ωB97M-V/SMD//B3LYP-D4 with no outer waters gives [Co(C$_6$H$_{15}$NO$_3$)(H$_2$O)$_2$]²⁺(aq) (distorted octahedral, quartet, ligand bound by 3 alcohol OH and 1 amine N, protonated at coordinated alcohol O ×3; ligand, in any protonation state: triethanolamine) a lowest Wiberg bond order from Co to the ligand's alcohol OH of 0.15, a highest Wiberg bond order from Co to the ligand's alcohol OH of 0.17, a Co–N(amino) WBI of 0.19, a lowest Co–OH2 Wiberg bond index of 0.13 and a maximum Co–OH₂ Wiberg bond index of 0.17.